trigonal Fe3LaBa2O9 in P-3m1, +2% uniaxial deformation along [11-20] by DFT-PBE → D(E) averaged from about 0.4 eV below to about 0.4 eV above EF 0.293 states/eV per atom, spin polarisation near the Fermi level -38.54 %, largest atomic spin magnetic moment 2.847 μ_B